Computed values

free-standing (011) slab of polar orthorhombic (Pca21) Hf$_{0.5}$Zr$_{0.5}$O$_2$ with 8 cation layers, [001] polar axis, alternating Hf/Zr cation planes, F⁻ adsorption on the positive face and F-for-O substitution on the negative face, 1 of each per 75 Å² (1×2) cell by r²SCAN+rVV10 (remark: not checked against measurements; includes the effect of the field from its faces' net charge; rough, as the bare film leaves this phase) → energy change from the bare film (per pair of charges put on the faces, taking up HF and giving off H2O, negative if favorable) -1.243 eV
a free-standing (001) film of 6 cation layers cut from polar orthorhombic (Pca21) ZrO2, polar axis c, with 1 HF taken up on each face per 27 Å² cell, faces named by its polarization as cut by HSE06 on r²SCAN+rVV10 geometries (remark: not checked against measurements; the film left that phase as it relaxed, and what it became depends on the search; rough, as the bare film leaves this phase) → energy change from the bare film (per HF taken up, negative if favorable) -2.465 eV
slab model of the tetragonal HfO$_2$ (110) surface (P42/nmc, free-standing, 6 cation layers), 2 adsorbed NH$_3$ per face per 26 Å² surface unit cell, indices based on a 3.6 × 3.6 × 5.2 Å unit cell by PBEsol on r²SCAN+rVV10 geometries (remark: not checked against measurements; the film left that phase as it relaxed, and what it became depends on the search; the phase may yet survive in DFT; the bare film was held to its symmetry) → energy change from the bare film (per NH3 taken up, negative if favorable) -1.366 eV